Calculated properties

Task: estimate the PET-OMAD-S+D3(BJ) (machine-learned potential) result for rhombohedral AgScTe2 (R3m).
Answer: cell volume per atom 26.8 Å3/atom

Task: estimate the vdW-DF result for cubic ordered Ta0.5Nb0.5W (F-43m).
Answer: theoretical electronic band gap 0.00 eV

Task: estimate the PET-MAD-S 1.6+D3(BJ) (machine-learned potential) result for trigonal Hf2SiS6 (P-31m).
Answer: cell volume per atom 21.8 Å3/atom

Q: What does B1WC give for monoclinic BaThRbCsS4 (P2/m)?
A: The theoretical electronic band gap is 3.18 eV.

Task: estimate the PBEsol result for tetragonal scandium orthotantalate (ScTaO4) (I41/a).
Answer: cell volume per atom 10.7 Å3/atom

Q: What does r2SCAN+rVV10 give for ZrCo2Ge (Immm)?
A: The density of states within about 0.4 eV of the Fermi energy is 0.217 states/eV per atom, the electron spin polarization in an energy window around E_F is 81.30 % and the maximum site-projected spin moment is 1.186 Bohr magnetons.

Q: What does AM05 give for SrMg2Zn2Ga2 (R-3m)?
A: The density of states within about 0.2 eV of the Fermi energy is 0.261 states/eV per atom.

Task: estimate the WC result for LaCaSi4 (P6/mmm).
Answer: theoretical electronic band gap 0.00 eV

Task: estimate the PBEsol result for trigonal Na6OTe2 (P-3m1).
Answer: total (electronic + ionic) dielectric constant 12.5

Q: What does PET-OMat-S (machine-learned potential) give for tetragonal Pd2Mn3 (P4/mmm) (remark: not the ground state)?
A: The incompressibility is 125 GPa.

Q: What does DD-r2SCANH give for tetragonal Li2NaKSe2 (P4mm)?
A: The theoretical minimum vertical band gap is 4.074 eV.

Task: estimate the r2SCAN result for RhPdCuAl (F-43m) (at 12 GPa).
Answer: density of states within about 0.2 eV of the Fermi energy 0.247 states/eV per atom and average Fermi velocity 6.906 10⁵ m/s